Compound & Symmetry & Method & Calculated band gap in one spin channel [eV] \\
\hline
Cs2ZnV3F12 & R-3m & HSE06 & 8.43 \\
Cr3Te2S2 & C2/m & HSE06 & 1.76 \\
Ag3Ni2RhO6 & C2/m & HSE06 & 2.42 \\
MgFe4P12O36 & P1, no. 1 & HSE06 & 3.75 \\